Compound  Space group  Case  Functional  Remark  Formation energy [eV]
Ca2Pd3AuAs4  P-4m2  neutral As vacancy (site 3 of 3), 40-atom cell, from the pure elements  r²SCAN+SOC  doubtful: it includes the strain energy of another functional's geometry  2.04
PdNiIn4  Fmmm  neutral nickel self-interstitial (Ni(i)), 24-atom cell, from the pure elements  PET-OMat-S (machine-learned potential)  -  0.12
Cd2STe  I-42d  neutral Te-on-S antisite, 40-atom cell, from the pure elements  hybrid DFT (HSE06)  -  0.45
InGa5P6  P2  neutral gallium-site vacancy (VGa) (site 3 of 3), 24-atom cell, from the pure elements  SCAN+rVV10  doubtful: it includes the strain energy of another functional's geometry  4.45
Y2CuCo3Ge4  P-4m2  neutral cobalt-site vacancy (VCo) (5-fold site), 30-atom cell, from the pure elements  SevenNet-l3i5 (machine-learned potential)  -  0.15
NaAu3TiTe4  P-43m  neutral titanium-site vacancy (VTi), 36-atom cell, from the pure elements  SevenNet-0+D3(BJ) (machine-learned potential)  -  2.14
RbAuCdS2  Pcca  neutral sulfur-site vacancy (VS), 40-atom cell, from the pure elements  MACE-MPA-0 (machine-learned potential)  -  2.01
Sc6SnSe5  C2/m  neutral selenium-site vacancy (VSe) (site 3 of 3), 36-atom cell, from the pure elements  hybrid DFT (HSE06)  doubtful: it includes the strain energy of another functional's geometry  3.95
In4P3Sb  P1  neutral In vacancy (site 2 of 4), 32-atom cell, from the pure elements  MS-PBEl  doubtful: it includes the strain energy of another functional's geometry  2.12
Ag3Al5  P2/m  neutral aluminum-site vacancy (VAl) (next to 4 Ag and 8 Al), 32-atom cell, Ag-rich  PET-OMAD-S (machine-learned potential)  -  0.52
SrSbO2Cl  Cmcm  neutral antimony-on-strontium antisite defect (SbSr), 30-atom cell, from the pure elements  DFT-PBEsol  -  6.15
Hf2ZrRh  P4/mmm  neutral hafnium-on-rhodium antisite defect (HfRh), 32-atom cell, from the pure elements  hybrid DFT (HSE06)  doubtful: it includes the strain energy of another functional's geometry  3.57
SrMoNiP2  I-4m2  neutral P vacancy, 25-atom cell, from the pure elements  PET-OMat-S (machine-learned potential)  -  3.48
silicon dioxide  P1  neutral oxygen-site vacancy (VO) (site 7 of 8), 24-atom cell, Si-rich  DFT-PBEsol  -  1.42
AcHgO6I  P312  neutral iodine self-interstitial (I(i)), 27-atom cell, from the pure elements  LAK  doubtful: it includes the strain energy of another functional's geometry  3.31
Mg4GaSn3  P4/mmm  neutral tin self-interstitial (Sn(i)), 32-atom cell, from the pure elements  PET-OMat-S (machine-learned potential)  -  0.72
TiMo2Se6  P3m1  neutral Mo vacancy (site 1 of 2), 36-atom cell, from the pure elements  DFT (LDA)  doubtful: it includes the strain energy of another functional's geometry  5.32
KNa2YCl6  R3  neutral chlorine-site vacancy (VCl) (site 1 of 2), 30-atom cell, from the pure elements  DFT-PBEsol  -  4.52
Ti3Mo13  Amm2  neutral molybdenum-site vacancy (VMo) (site 4 of 7), 32-atom cell, Ti-rich  MACE-MPA-0 (machine-learned potential)  -  3.20
TaVSi  P-62m  neutral vanadium-on-silicon antisite defect (6-fold site), 27-atom cell, from the pure elements  DFT-PBEsol  -  2.17
zinc carbodiimide  R-3m  neutral fluorine interstitial (F(i)), 32-atom cell, from the pure elements  SevenNet-0 (machine-learned potential)  -  -0.26
V15Rh  Pm-3m  neutral Rh-on-V antisite (site 2 of 4), 32-atom cell, Rh-rich  SevenNet-l3i5 (machine-learned potential)  -  -1.20
Ca3AsClBr2  P4/mmm  neutral arsenic-on-chlorine antisite defect (AsCl), 28-atom cell, from the pure elements  DFT-PBEsol  -  4.70
C15 YbIr2  -  neutral ytterbium-on-iridium antisite defect (YbIr), 24-atom cell, Ir-rich  MACE-MPA-0 (machine-learned potential)  -  2.57
PdPtGe  P4/nmm  neutral oxygen interstitial (O(i)), 24-atom cell, from the pure elements  vdW-DF-C09  doubtful: it includes the strain energy of another functional's geometry  -0.44
Y2ZrP3  I4/mmm  neutral phosphorus self-interstitial (P(i)), 30-atom cell, from the pure elements  hybrid DFT (HSE06)  doubtful: it includes the strain energy of another functional's geometry  1.53
AgAlSiTe4  I-4  neutral lithium interstitial (Li(i)), 35-atom cell, from the pure elements  hybrid DFT (HSE06)  doubtful: it includes the strain energy of another functional's geometry  0.07
LaPtNi2  C2/m  neutral nickel-site vacancy (VNi), 36-atom cell, from the pure elements  r²SCAN+rVV10  doubtful: it includes the strain energy of another functional's geometry  1.22
YAlSn2  P4/mmm  neutral Al interstitial, 32-atom cell, from the pure elements  hybrid DFT (HSE06)  doubtful: it includes the strain energy of another functional's geometry  1.38
MgCu2O4  Imma  neutral lithium interstitial (Li(i)), 28-atom cell, from the pure elements  SevenNet-l3i5 (machine-learned potential)  -  -3.26
ordered Hg0.6Zn0.4Se  Cm  neutral zinc-site vacancy (VZn) (site 2 of 2), 30-atom cell, from the pure elements  DFT (LDA)  doubtful: it includes the strain energy of another functional's geometry  2.93
SrZn  Pnma  neutral zinc-site vacancy (VZn), 32-atom cell, Sr-rich  PET-OMAD-S (machine-learned potential)  -  0.33